Simulation summary

ZnSiN₂ (zinc silicon nitride) (space group P3m1), +1.2% biaxial strain in the (0001) plane | AM05 | energy difference ΔE with respect to the unstrained lattice: 3.168 meV/atom | avg. in-plane stress (+ = tension): 4.585 GPa
wurtzite aluminium arsenide, -3.6% uniaxial strain along [11-20] | PET-MAD-S 1.6 (machine-learned potential) | energy difference ΔE with respect to the unstrained lattice: 10.70 meV/atom | σ (uniaxial, tension positive): -4.254 GPa